Computed values

[r²SCAN ΔSCF] melt-quenched amorphous InGaZnO4 (quench rate 270 K/ps), O atom (neighbours Ga at 1.86 Å (which has 4 O), Ga at 2.10 Å (4 O), In at 2.16 Å (6 O), In at 2.23 Å (6 O); 2.35 Å from the defect) at interstitial H (charge -1; as H on metal; nearest metals Ga at 1.7 Å, Ga at 1.8 Å, Ga at 2.5 Å, In at 2.8 Å and Ga at 3.2 Å) (remark: not checked against measurements; a learned potential made the glass; usually not the lowest form at this charge; includes a lasting rearrangement of the glass; without the cell's charged background, about 0.2 eV higher per unit of positive charge): ΔBE(O 1s) relative to the O mean in the defect-free film = 0.45 eV